Computed values

Within r2SCAN+U+rVV10, KAg2CuCl6 [#1] is found to have a mean K Bader volume of 21.0 Å^3, a mean Ag Bader volume of 18.4 Å^3, a mean Cu Bader volume of 12.4 Å^3 and a mean Cl Bader volume of 28.4 Å^3.
Within r2SCAN, LiTaIr2 [#225] is found to have a mean Li Bader volume of 2.8 Å^3, a mean Ta Bader volume of 11.9 Å^3 and a mean Ir Bader volume of 21.2 Å^3.
NaZr2VF11 [C2/m] was studied in r2SCAN+U, where its mean Na Bader volume equals 8.4 Å^3, its mean Zr Bader volume equals 9.5 Å^3, its mean V Bader volume equals 10.6 Å^3 and its mean F Bader volume equals 15.9 Å^3.
Within r2SCAN+rVV10, C23H14N2 [#4] is found to have a mean C Bader volume of 10.4 Å^3, a mean H Bader volume of 6.7 Å^3 and a mean N Bader volume of 13.0 Å^3.
Within r2SCAN, Li2MgNpS4 [#10] is found to have a mean Li Bader volume of 3.9 Å^3, a mean Mg Bader volume of 5.8 Å^3, a mean Np Bader volume of 18.5 Å^3 and a mean S Bader volume of 30.6 Å^3.
orthorhombic Ga2Se3 [Imm2] was studied in r2SCAN+rVV10, where its mean Ga Bader volume equals 14.6 Å^3 and its mean Se Bader volume equals 31.3 Å^3.
holmium pentaphosphide [#11] was studied in r2SCAN, where its mean Ho Bader volume equals 16.5 Å^3 and its mean P Bader volume equals 20.9 Å^3.
Within r2SCAN, HfZrAuIn [P4mm] is found to have a mean Hf Bader volume of 16.4 Å^3, a mean Zr Bader volume of 16.7 Å^3, a mean Au Bader volume of 23.9 Å^3 and a mean In Bader volume of 24.8 Å^3.
Within r2SCAN, Pt2Zn [I4/mmm] is found to have a mean Pt Bader volume of 16.9 Å^3 and a mean Zn Bader volume of 9.8 Å^3.
Within r2SCAN, Zr2Ag [#139] is found to have a mean Zr Bader volume of 19.1 Å^3 and a mean Ag Bader volume of 24.2 Å^3.
C14H10N2O2 [#2] was studied in r2SCAN+rVV10, where its mean C Bader volume equals 9.4 Å^3, its mean H Bader volume equals 6.8 Å^3, its mean O Bader volume equals 15.5 Å^3 and its mean N Bader volume equals 17.1 Å^3.
Within r2SCAN, Sr2MgPt2 [Immm] is found to have a mean Sr Bader volume of 20.0 Å^3, a mean Mg Bader volume of 10.2 Å^3 and a mean Pt Bader volume of 36.6 Å^3.
Within r2SCAN+rVV10, Tl8NpSe6 [#148] is found to have a mean Tl Bader volume of 32.5 Å^3, a mean Np Bader volume of 20.9 Å^3 and a mean Se Bader volume of 31.9 Å^3.
Within r2SCAN, Y2RhIrAl4 [#38] is found to have a mean Y Bader volume of 15.9 Å^3, a mean Rh Bader volume of 33.2 Å^3, a mean Ir Bader volume of 37.1 Å^3 and a mean Al Bader volume of 12.4 Å^3.
titanium monosulfide [#194] was studied in r2SCAN, where its mean Ti Bader volume equals 9.9 Å^3 and its mean S Bader volume equals 19.8 Å^3.
ordered Ta0.25Nb0.75Mn2 [#1] was studied in r2SCAN, where its mean Ta Bader volume equals 17.0 Å^3, its mean Nb Bader volume equals 16.0 Å^3 and its mean Mn Bader volume equals 13.7 Å^3.
Within r2SCAN, BaIn2As2O7 [#155] is found to have a mean Ba Bader volume of 26.9 Å^3, a mean In Bader volume of 15.6 Å^3, a mean As Bader volume of 21.7 Å^3 and a mean O Bader volume of 18.5 Å^3.
Within r2SCAN, Sc3Ir5B2 [#127] is found to have a mean Sc Bader volume of 9.4 Å^3, a mean Ir Bader volume of 19.7 Å^3 and a mean B Bader volume of 6.5 Å^3.
Cs2Sc2Sb2O7 [#164] was studied in r2SCAN, where its mean Cs Bader volume equals 35.7 Å^3, its mean Sc Bader volume equals 10.5 Å^3, its mean Sb Bader volume equals 30.9 Å^3 and its mean O Bader volume equals 19.7 Å^3.
Ba2Zn3Ga [#8] was studied in r2SCAN, where its mean Ba Bader volume equals 30.6 Å^3, its mean Zn Bader volume equals 26.4 Å^3 and its mean Ga Bader volume equals 28.8 Å^3.
Within r2SCAN+U, TlFeP3O9 [#1] is found to have a mean Tl Bader volume of 30.5 Å^3, a mean Fe Bader volume of 9.4 Å^3, a mean P Bader volume of 3.0 Å^3 and a mean O Bader volume of 16.6 Å^3.
Within r2SCAN+U, AcCrO3 [#221] is found to have a mean Cr Bader volume of 7.2 Å^3, a mean Ac Bader volume of 19.6 Å^3 and a mean O Bader volume of 11.4 Å^3.
SrAu8Zn4 [#139] was studied in r2SCAN, where its mean Sr Bader volume equals 16.9 Å^3, its mean Au Bader volume equals 20.8 Å^3 and its mean Zn Bader volume equals 11.9 Å^3.
Within r2SCAN, TaNb5Sn2 [P-4m2] is found to have a mean Ta Bader volume of 18.3 Å^3, a mean Nb Bader volume of 17.3 Å^3 and a mean Sn Bader volume of 22.1 Å^3.